Simulation summary

FeINaO₆ [P312]
functional: MACE-MPA-0+D3(BJ) (machine-learned potential)
volume per atom: 13 Å^3/atom

K₃RbS₂ [P4̄m2]
functional: AM05
volume per atom: 34 Å^3/atom